Ti substituting for Al at the coincidence interface of NiAl(110) with O-terminated α-quartz SiO2(0001), most stable site, one solute atom per 1.74 nm², matched at 15:8 surface cells, rotated by 30°, SiO2 strained by 2.9% and 0.8% | DFT (r2SCAN) (remark: an idealized interface, with no sites tried inside the SiO2; the partner has distorted) | shortest Ti–O interatomic distance involving the solute: 2.01 Å | shortest Ti–Ni interatomic distance involving the solute: 2.53 Å | QTAIM charge of the Ti solute: 1.62 e | Hirshfeld magnetic moment of the Ti solute: 0.00 μ_B | Voronoi cell volume of the Ti solute: 13.9 Å^3